Calculated properties

Q: What does r2SCAN+rVV10 give for a neutral bromine monovacancy (V_Br) in triclinic ZrBr2I2 in P-1, No. 2 (supercell size: 30 atoms)?
A: The total spin moment ms of the cell is 1 μB and the highest spin magnetic moment among all atomic sites is 0.328 μB.

Task: estimate the PBEsol result for the (100) face of tetragonal PdTl2Br2Cl4 in I4/mmm, No. 139 (film 10.4 angstroms in thickness).
Answer: surface energy σ 0.09 J/m2

Q: What does HSE06 give for the (001) face of low-temperature triclinic iridium ditelluride (film 8.5 angstroms in thickness) (remark: doubtful: it includes the strain energy of another functional's geometry)?
A: The surface energy σ is 0.71 J/m2.

Task: estimate the r2SCAN result for In3Ga2Te5 in C2/m.
Answer: lattice parameter a 7.469 Å, unit-cell parameter b 4.314 Å, c 17.80 Å, crystallographic density Dx 6.562 g/cm3, mean nearest-neighbour distance 3.031 Å and ∠(a, c) of the conventional cell 98.12 deg

Q: What does r2SCAN+SOC give for the (100) surface of HfZrZn4 in Immm (8.5 Å film)?
A: The DOS near EF (about ±0.2 eV) is 0.972 states/eV per atom.

Task: estimate the HSE06 result for SrClBr in Pm.
Answer: calculated widest DOS gap near the Fermi level EF 5.829 eV and calculated HOMO-LUMO gap 5.829 eV

Task: estimate the HSE06 result for a neutral gold monovacancy (V_Au) (next to 1 Co, 1 Cu and 6 Sn) in trigonal CoAu2Cu3Sn6 in P3m1, No. 156 (36-atom host supercell, chemical potentials taken from the elemental phases) (remark: doubtful: it includes the strain energy of another functional's geometry).
Answer: defect formation energy 1.21 eV

Task: estimate the HSE06 result for nitrogen incorporated on the oxygen sublattice (N_O) (next to 2 Mo) in orthorhombic MoO3 (molybdic oxide) in Pnna, No. 52 (1 out of 24).
Answer: energy of substitution 4.86 eV